Calculated properties

monoclinic Ca3Pt4Ga2 (C2/m) by SevenNet-l3i5 (machine-learned potential) (remark: without LO-TO splitting) → maximum zone-center phonon frequency (no LO-TO splitting) 207 cm⁻¹
α-AgVO3 (001), 7.9 Å film by LDA+U → E_vac − E_VBM 6.91 eV
Ba4N2HBr (R-3m) by PET-OMAD-S (machine-learned potential) → bulk modulus K 34 GPa
tetragonal NbRuAl2 (P4/mmm) by r2SCAN meta-GGA → density of states within about 0.4 eV of the Fermi energy 0.547 states/eV per atom
hexagonal TaSnSe2 (11-20) (P-6m2), 10.2 Å film by r2SCAN+SOC (remark: doubtful) → density of states within about 0.2 eV of the Fermi energy 0.395 states/eV per atom
hexagonal Ti2MoAlC2 (P6_3mc), neutral antisite Ti on the Al sublattice (Ti_{Al}), 48-atom cell, from the pure elements by r2SCAN+SOC (remark: doubtful: it includes the strain energy of another functional's geometry) → defect formation enthalpy ΔHf 0.90 eV
LaRhSi2 (P21/m), (010) surface, 8.2 Å film by HSEsol+SOC (remark: doubtful: it includes the strain energy of another functional's geometry) → γ_surf 1.45 J m-2
monoclinic Pb3S2Br2 (C2/m) by MACE-MPA-0 (machine-learned potential) → lowest zone-center optical phonon frequency (negative if imaginary) 23.49 cm⁻¹
trigonal Mn2Fe3Al4 (P-3m1) by DFT-LDA → total magnetic moment per atom 0.63 μB/atom
monoclinic NiAgSe3 (010) (C2/m), 5.8 Å film by HSE06 hybrid DFT (remark: doubtful) → EA 5.32 eV
tetragonal TaMn4Al3 (110) (P4/mmm), 10.6 Å film by SOGGA → density of states within about 0.2 eV of the Fermi energy 0.879 states/eV per atom, electron spin polarization in an energy window around EF -45.08 %, largest local spin magnetic moment μ_spin 3.111 μB
monoclinic Sc3In2Te6 (C2/m) by DFT (PBEsol) → density of states within about 0.4 eV of the Fermi energy 0.284 states/eV per atom